Simulation summary

| Compound | Space group | System | Theory | Remark | Result |
|---|---|---|---|---|---|
| HfBr2 | R3m | - | HSE06+D3 | - | E_form -1.3 eV atom⁻¹ |
| orthorhombic ZnGaON | #26 | - | an optimally tuned hybrid (PBE-based, with a spin-orbit correction) | - | min. direct gap minus Eg (optimally tuned hybrid DFT) 0.03 eV |
| stannite-type Cu2ZnSiTe4 | - | gap: own, wavelength: 589, thickness: 500 | r2SCAN with independent particles and r2SCANh's gap, where absorption reaches 1 per μm | by direct transitions alone, 0.18 eV above the indirect gap | E(α = 1 μm⁻¹) 1.24 eV |
| Zr3O | P6322 | - | r2SCAN, from the optical spectrum | - | intraband plasma energy ħω_p 2.44 eV |
| orthorhombic Ag2SiTe2Se | #36 | - | PBEsol, with HSE06's band energies | - | momentum scattering time of holes 34 fs; full-matrix-element hole mobility along the axis where it is largest 120 cm²/Vs; abs(S) at nh = 10¹⁸ cm⁻³ (same model) 460 μV/K; density of states effective mass m*d of holes from HSE06 bands 0.93 m0; weighted hole mobility μ(m*_DOS/me)^(3/2) 67 cm²/Vs |
| hexagonal Zr2Se | #194 | (10-12) surface plane | r²SCAN | - | work function Φ 3.6 eV |
| C3S2 | Cmce | - | the Bethe-Salpeter equation for an X-ray absorption spectrum (on r2SCAN's bands) | - | Bethe–Salpeter C 1s photoabsorption cross section at the lowest-energy peak 8.60 Mb |
| rhombohedral Li2AgGa2 | #166 | - | r²SCAN | - | bulk modulus B 58 GPa |
| monoclinic Li5NbO5 | #12 | - | HSE | - | calculated lowest direct bandgap 4.77 eV; calculated energy gap including spin-orbit interaction 4.63 eV |
| orthorhombic CaTi2SnO6 | #38 | (011) surface plane | r²SCAN | may be polar | surface energy 1.1 J/m^2 |
| MgZnSi2P4 | I-4 | - | r2SCANh | - | calculated lowest direct bandgap 2.07 eV; calculated density 2.82 g/cm^3; energy relative to competing phases 16 meV atom⁻¹ |
| orthorhombic Al2Se2S | #44 | - | r²SCAN | - | net spin moment 0.0 Bohr magnetons per atom |
| Nb4V2Si5 | Ibam | - | r2SCAN, for the best-conducting or the mean polarisation | above a zero of ε1 at 1.59 eV that is too damped to count | energy ħω_pl of the lowest plasma resonance (highest-conductivity or mean polarisation) 21.06 eV |
| trigonal Li2ZrN2 (lithium zirconium nitride) | #164 | gap: HSE06, wavelength: 589, thickness: 500 | r²SCAN | - | calculated Kane parameter Ep for the transition across the lowest direct bandgap 2.09 eV |
| monoclinic Nb2O3 (niobium sesquioxide) | #15 | - | r2SCANh | - | calculated density 6.93 g/cm^3; energy relative to competing phases 44 meV atom⁻¹ |
| tetragonal YIr2P | #141 | - | GGA-PBEsol | - | E_form -1.0 eV atom⁻¹ |